monoclinic ZnCdH2O2F2 (#6)
functional: mTASK
remark: doubtful
hole mass (harmonic mean over directions): 1.707 m_e

InAl4N3As2 (R3m)
functional: HSE12
density of states within about 0.2 eV of the Fermi level: 0.049 states/eV per atom